- hexagonal K2MgSn (P63/mmc): r2SCAN+rVV10 crystal density 2.58 g/cm^3, formation energy ΔE_cp relative to the most competing phases 6 meV/atom, cohesive energy of the solid 2.02 eV per atom
- triclinic AgAu3O4 (P-1): HSE computed VBM–CBM gap 1.34 eV
- monoclinic NiCrO(AsO4) (C2/c): HSE net magnetization 0.12 Bohr magnetons per atom
- orthorhombic LiBaBr3 (Cmcm): r²SCAN net magnetization 0.00 Bohr magnetons per atom
- double perovskite Ba2InTaO6: r2SCAN+U, at the ground state's structure estimated energy gap from the Eu²⁺ 5d level to the bottom of the conduction band 0.43 eV
- rhombohedral Ca2Rh3Si (R-3m): r²SCAN crystal density 6.76 g/cm^3, formation energy ΔE_cp relative to the most competing phases -29 meV/atom, cohesive energy of the solid 4.93 eV per atom, density of states at the Fermi level 0.43 per eV per atom
- tetragonal OsReO6 (P4/mmm): r²SCAN formation enthalpy -1.43 eV per atom
- baddeleyite-type NbON: DD-r2SCANH with spin-orbit coupling smallest vertical gap relative to the band gap E_g, both from DD-r2SCANH 0.12 eV
- hexagonal LaCeTeF4 (P63mc): r2SCAN+U shear modulus μ 41 GPa, E 108 GPa
- tetragonal CsPbCl3 (I4/mcm): r2SCAN+rVV10 net magnetization 0.00 Bohr magnetons per atom
- orthorhombic LaPtAu (Pmma): r2SCAN+rVV10 formation enthalpy -0.96 eV per atom
- orthorhombic Ba2MgSb2 (Ibam): r2SCAN+rVV10 crystal density 4.81 g/cm^3, formation energy ΔE_cp relative to the most competing phases -36 meV/atom, cohesive energy of the solid 3.54 eV per atom
- rutile-type CoF2, double counting: following, kelvin: 1200: PBEsol+DMFT at 1200 K spectral weight on magnetic ions normalised to the total at the poorer edge of the DMFT energy gap, assigned 0 if there is no gap or a broad band sets it 95 %
- orthorhombic CsSb (P212121): r2SCAN+D3 net magnetization 0.00 Bohr magnetons per atom
- tetragonal PbO (P4/nmm): r2SCAN+U crystal density 8.74 g/cm^3 [experimental value: density = 9.35 g/cm³ (red, tetragonal (litharge), 303 K, X-ray)]
- Sc2Fe17 (R-3m): r²SCAN formation enthalpy 0.00 eV per atom
- Ta2SeI6 (P-1), gap: HSE06, wavelength: 589, thickness: 500: r2SCAN+rVV10 with independent particles and HSE06's gap, at long wavelengths independent-particle refractive index in the long-wavelength limit 2.75, static birefringence Δn (IPA) 0.325
- orthorhombic LiCoSbO4 (Imma): a learned potential MLIP-relaxed energy of the most stable alternative polymorph from a structure search relative to the MLIP-relaxed crystal -49 meV/atom
- tetragonal Mn2TiO2F4 (P42nm): r2SCAN+U net magnetization 0.00 Bohr magnetons per atom
- Ruddlesden-Popper Sr2TiO4: r2SCAN+rVV10 K_0 144 GPa
- orthorhombic ScSI (Pmmn): r2SCAN+D3 mean atomic volume 29.5 Å³/atom
- Sm3ReC (Pmmm): r²SCAN mean atomic volume 25.0 Å³/atom
- orthorhombic Sr2MnInO5 (Ima2): r2SCAN+U (remark: the magnetic order is undecided) net magnetization 0.44 Bohr magnetons per atom
- trigonal ThOF2 (P-3c1): r²SCAN net magnetization 0.00 Bohr magnetons per atom
- cubic GdPt (Fm-3m): GGA-PBE formation enthalpy -1.09 eV per atom [experimental value: GdPt (phase not stated): formation enthalpy = -218.6 kJ/mol, or -1.133 eV/atom (298 K, high temperature calorimetry)]
- monoclinic NaLiBe2F6 (C2/c): GGA-PBE crystal density 2.55 g/cm^3, formation energy ΔE_cp relative to the most competing phases 7 meV/atom, cohesive energy of the solid 4.83 eV per atom
- Ti2Fe3P (P63/mmc): r²SCAN formation enthalpy -0.55 eV per atom
- LaMgZn2 (Fm-3m): GGA-PBE formation enthalpy -0.33 eV per atom
- monoclinic K2NaBiO4 (P2/c): r²SCAN net magnetization 0.00 Bohr magnetons per atom
- orthorhombic Na2H(OH) (Pmn21): GGA-PBE formation enthalpy -0.84 eV per atom
- tetragonal Sr2MnO3Cl (P4/nmm): r²SCAN crystal density 4.74 g/cm^3, formation energy ΔE_cp relative to the most competing phases 8 meV/atom, cohesive energy of the solid 5.12 eV per atom, density of states at the Fermi level 0.14 per eV per atom
- monoclinic AlPO4 (P21): HSE computed min. direct gap 7.44 eV